Computed values

We ran r2SCAN on tetragonal PtAg8 (001) in I4/mmm, tetragonal (slab thickness = 8.0 Å) and found that its average nearest-neighbor distance ⟨d_NN⟩ is 2.813 Å, its height difference between the highest and lowest nuclei in the film is 6.199 Å and its min. internuclear distance is 2.799 Å. We ran r²SCAN+rVV10 on a palladium-for-arsenic substitution in famatinite-type Cu3AsSe4 (1 of 4 replaced) (remark: doubtful: it includes the strain energy of another functional's geometry) and found that its energy of substitution is 0.09 eV. We ran PBEsol on rhombohedral ordered Mg0.5Hg0.5S in R-3m, rhombohedral and found that its calculated smallest valence-to-conduction band gap at the same k-point is 1.987 eV. When KLiZnTe2 in I-4m2 is calculated with PET-OMat-S (machine-learned potential), the bulk modulus is 20 GPa. When the (100) surface of Ti2In5 in P4/mbm (14.9 Å film) is calculated with PBEsol, the workfunction is 3.87 eV. When tetragonal YCu4Zn2 (100) in I4/mmm, tetragonal (slab thickness = 15.9 Å) is calculated with vdW-DF-cx, the workfunction is 3.98 eV. When tetragonal ZrTa2C3 (001) in I4/mmm, tetragonal (slab thickness = 6.8 Å) is calculated with r²SCAN+rVV10, the calculated band gap is 0.00 eV. When a silver-for-calcium substitution (site 3 of 3) in wollastonite-type CaGeO3 (1 of 6 replaced) is calculated with HSE06, the calculated width of the largest electronic gap close to E_F is 2.433 eV, the calculated E_LUMO − E_HOMO is 1.803 eV, the net spin magnetization integrated over the cell is 1 μB and the maximum local spin moment is 0.514 μB. We ran PET-OMAD-S (machine-learned potential) on orthorhombic ordered CdS0.25Se0.5Te0.25 in Amm2, orthorhombic and found that its mean atomic volume is 28.7 Å^3/atom. We ran r²SCAN+SOC on YRh5SnP2 in P4/mmm and found that its mean density of states in a window of roughly ±0.4 eV centred on E_F is 0.388 states/eV per atom. When a neutral nickel monovacancy (12-fold site) in hexagonal LaNi6Si4 in P-6m2, hexagonal (supercell size: 33 atoms, reference: pure elements) is calculated with r2SCAN, the ΔE_f is 1.48 eV. We ran HISS+SOC on the (110) surface of ScTiIrNi in F-43m (8.8 Å film) and found that its mean density of states in a window of roughly ±0.2 eV centred on E_F is 0.484 states/eV per atom.